DFT results

crystal & system & theory & remark & log10 of the uptake rate ratio of W(110) to Si$_3$N$_4$ at 150 °C & log10 of the uptake rate ratio of W(110) to Si$_3$N$_4$ at 250 °C & log10 of the uptake rate ratio of W(110) to Si$_3$N$_4$ at 350 °C \\
\hline
pristine W(110) compared with an amorphous Si$_3$N$_4$ surface carrying 4.3 NH$_2$ and 4.3 NH groups per nm² & initial uptake of dicarbonyl(methylcyclopentadienyl)(nitrosyl)molybdenum after the inhibitor acetic acid (100 Pa; a full layer wherever it stays), P$_{prec}$ = 10 Pa & transition-state theory on optB88-vdW//r2SCAN+rVV10 (no better than guessing on published processes) & r2SCAN+rVV10 missed its lab check on sticking probabilities; first steps on ideal surfaces, not a film's selectivity; one patch of a glass that a learned potential made; the slab has a lower form; this approach missed its lab check on selectivity; uptake on Si3N4 may be too high; uptake on W(110) is rough & -5.2 & -4.9 & -4.6 \\